Simulation summary

## silver cadmium antimonide (AgCdSb) (space group F-43m, no. 216)
r2SCAN+rVV10 results
average volume per atom: 24 Å³ per atom

## indium tin bromide (InSnBr3) (space group Cmcm, no. 63)
r2SCAN+rVV10 results
ΔHf: -0.8 eV/atom

## CdSnSBr2 (space group Cmcm, no. 63)
r2SCAN+rVV10 results
net magnetization: 0.0 Bohr magnetons per atom

## calcium cerium silicide (CaCeSi4) (space group P6/mmm, no. 191)
PBEsol results
phonon-limited resistivity along the most conductive direction at 300 K: 23.67 μΩ-cm
electrical resistivity anisotropy ratio (max/min): 2.97
electron-phonon resistivity at 77 K in the Ziman approximation: 4.27 μΩ-cm
temperature coefficient of the phonon-limited resistivity at 300 K: 0.38 % per K
τ_Drude(300 K): 13.9 fs
unscreened plasma energy ħω_p calculated with the PBEsol functional: 3.40 eV